Simulation summary

## OH-terminated amorphous HfO2 (6.7 OH nm⁻²), H2O adsorbed on a full inhibitor layer of trimethoxy(phenyl)silane (bound by SiPh(OMe)3 + H* → SiC8H11O2* + CH4O; 2.5 per nm²), 1.19 nm² of surface per supercell
HSE06-D3(BJ)//r²SCAN+rVV10 results
remark: r2SCAN+rVV10 missed its lab check on layers' densities and losses; one patch of a glass that a learned potential made
energy of molecular adsorption, with negative values meaning bound: -0.62 eV

## OH-terminated amorphous SiO2 (4.1 OH nm⁻²), MoO2Cl2 adsorbed on a full inhibitor layer of (dimethylamino)dimethyl(octyl)silane (bound by SiMe2(nOct)(NMe2) + H* → SiC10H23* + C2H7N; 2.8 per nm²), 1.45 nm² of surface per supercell
HSE06-D3(BJ)//r²SCAN+rVV10 results
remark: not checked against measurements; one patch of a glass that a learned potential made; the slab has a lower form
energy of molecular adsorption, with negative values meaning bound: -0.80 eV

## bare W(110), tricarbonyl(cycloheptatriene)molybdenum adsorbed on a full inhibitor layer of butylphosphonic acid (bound by BuPO3H2 → PC4H10O3* + ½ H2; 5.4 per nm²), 1.48 nm² cell
r²SCAN+rVV10 results
remark: not checked against measurements
energy of molecular adsorption, with negative values meaning bound: -0.67 eV

## Si(100)-(2×1), with one H on each dimer atom, carrying the product of Si-H* + Ru(EtCp)(dmpd) → Si-Ru(EtCp)* + Hdmpd, H2 adsorbed, 1.18 nm² of surface per supercell
rev-vdW-DF2//r²SCAN+rVV10 results
remark: not checked against measurements; the reference surface relaxed to a lower form
energy of molecular adsorption, with negative values meaning bound: -0.27 eV

## bare Ru(0001), (cyclopentadienyl)tris(dimethylamido)hafnium adsorbed on a full inhibitor layer of octylphosphonic acid (bound by OctPO3H2 → PC8H18O3* + ½ H2; 5.7 per nm²), less one molecule per cell,, 1.57 nm² cell
r²SCAN+rVV10 results
remark: not checked against measurements; the reference layer relaxed to a lower form
energy of molecular adsorption, with negative values meaning bound: -0.74 eV

## clean TiN(100) surface, Mo(CO)6 adsorbed on a full inhibitor layer of N,N-dimethylaniline (bound by PhNMe2 → C8H10N* + ½ H2; 2.2 per nm²), less one molecule per cell,, 1.78 nm² of surface per supercell
r²SCAN+rVV10 results
remark: not checked against measurements; its electronic state is in doubt
energy of molecular adsorption, with negative values meaning bound: -1.69 eV

## Cu (110), bare, HfCl4 adsorbed on a full inhibitor layer of butanethiol (bound by BuSH → C4H9S* + ½ H2; 5.6 per nm²), less one molecule per cell,, 1.08 nm² of surface per supercell
optB88-vdW//r²SCAN+rVV10 results
remark: not checked against measurements
energy of molecular adsorption, with negative values meaning bound: -0.63 eV

## amorphous TiO2 with 4.1 OH per nm², carrying the product of O-H* + Mo(NtBu)2(NMe2)2 → O-Mo(NtBu)2(NMe2)* + HNMe2, H2 adsorbed, 1.46 nm² cell
ωB97M-V//r²SCAN+rVV10 results
remark: not checked against measurements; one patch of a glass that a learned potential made; the precursor's own reaction is doubtful
energy of molecular adsorption, with negative values meaning bound: -0.22 eV